DFT results

Crystal & Case & Theory & Remark & Result \\
\hline
wurtzite CoO(0001) with 5.7 bridging OH per nm² (a model of cobalt's native oxide), carrying the product of MoOF4 → MoOF3* + F* & reaction MoOF3* + H2 → MoHOF2* + HF, 1.40 nm² cell & r2SCAN+rVV10 & the precursor's own reaction is doubtful; the saddle covers only part of the step & q$_{B}$(reacting Co, TS) from Bader charge analysis 1.38 e; q$_{B}$(reacting Mo, TS) from Bader charge analysis 2.48 e; q$_{B}$(reacting F, TS) from Bader charge analysis -0.78 e \\
bare Co(0001) & reaction C4H7O* → C3H7* + CO* at a full inhibitor layer of butanal (bound by butanal → C4H7O* + ½ H2; 6.1 per nm²), 1.47 nm² cell & r2SCAN+rVV10 & - & q$_{B}$(reacting Co, TS) from Bader charge analysis 0.18 e \\